Sn₄GaMg₃ (space group Pmmm) by r²SCAN => N(E) within ~0.2 eV of EF 0.401 states/eV per atom
Os₂NpSi₂ (space group I4/mmm) by r²SCAN => N(E) within ~0.2 eV of EF 0.540 states/eV per atom, near-EF spin polarization 13.80 %, largest local magnetic moment (spin contribution) 3.574 μB
AlCo₄Hf₃ (space group R-3m) by LDA => N(E) within ~0.2 eV of EF 0.970 states/eV per atom, near-EF spin polarization -10.73 %, largest local magnetic moment (spin contribution) 0.427 μB
BiSn₂Cu₆Sb (space group P-6m2) by rSCAN (remark: doubtful: the k-mesh, or the interpolation on it, may be too coarse) => N(E) within ~0.2 eV of EF 0.312 states/eV per atom